DFT results

A Ti dopant on an In site complexed with a N dopant on an O site (Ti_In–N_O) in bixbyite indium(III) oxide (charge +3, spin 1/2, on the In site with 6 O at a mean 2.19 Å, about C1 symmetry, nucleus: In with 5 O at 2.10 to 2.16 Å, 3.53 Å from the atom with the most spin) was studied in PBEsol on HSE06 geometries (remark: the isotropic part lacks core polarization), where its ¹¹⁵In isotropic hyperfine constant equals 16.8 MHz and its axial hyperfine parameter b for indium-115 (with A∥ = a + 2b) equals 2.82 MHz.